HSE06 hybrid DFT run on AgBiO3 (R-3) finished: formation energy = -0.5 eV/atom
r2SCAN meta-GGA run on Na3LiMg2Zn2F12 (I41/acd), (001) surface finished: E_surf = 0.6 J/m^2
r2SCAN meta-GGA run on cubic Mn2TaAl (Fm-3m, cubic) finished: K0 = 112 GPa
r2SCAN meta-GGA run on Mg3Si2Te6 (P-31c) finished: formation energy = -0.6 eV/atom
r2SCAN meta-GGA run on ScCoSi (P-62m) finished: lowest formation energy of an AB + BA antisite defect pair = 1.81 eV
HSE06 hybrid DFT run on cubic Ag3NbS4 (P-43m, cubic) finished: calculated VBM–CBM gap = 2.6 eV
r2SCAN meta-GGA run on hexagonal lutetium carbodiimide (P6/mmm, hexagonal) finished: density = 4.24 g/cm3, energy relative to competing phases = 30 meV per atom, cohesive energy = 6.36 eV/atom
r2SCAN+rVV10 run on Ca3Ni2Ge2Se3 (I4/mmm) finished: density = 4.81 g/cm3, energy relative to competing phases = 276 meV per atom, cohesive energy = 4.51 eV/atom, electronic DOS g(EF) = 0.28 per eV per atom
r2SCAN meta-GGA run on cubic Ac2Hf2O7 (Fd-3m, cubic) finished: shear elastic modulus = 89 GPa, Young's modulus = 227 GPa
an optimally tuned hybrid (PBE-based) run on orthorhombic Cs2Cd3S4 (Ibam, orthorhombic) finished: tuned short-range Fock exchange fraction α = 30.0 %, spread of the WF selected for tuning = 2.70 Å²
r2SCAN meta-GGA run on (11-20)-oriented trigonal CaZrSb2 surface (P-3m1, trigonal) finished: E_surf = 0.9 J/m^2
r2SCAN meta-GGA run on Mn4SiB4 (Immm), (121) surface finished: WF = 4.7 eV
r2SCAN+rVV10 run on cubic TiSn6O8 (F-43m, cubic) finished: magnetic moment per atom = 0.0 μ_B/atom
MS2 run on triclinic Rb2Si4O9 (P-1, triclinic) finished: density = 2.83 g/cm3; vs experiment: Rb2Si4O9 (amorphous): density = 2.862 g/cm³
r2SCAN meta-GGA run on rhombohedral Sc7O3N4 (R-3m, rhombohedral) finished: density = 4.43 g/cm3, energy relative to competing phases = 2 meV per atom, cohesive energy = 6.69 eV/atom, electronic DOS g(EF) = 0.23 per eV per atom
r2SCAN+rVV10 run on orthorhombic Ag2GeTeS2 (Imm2, orthorhombic) finished: density = 5.35 g/cm3, energy relative to competing phases = 37 meV per atom, cohesive energy = 3.38 eV/atom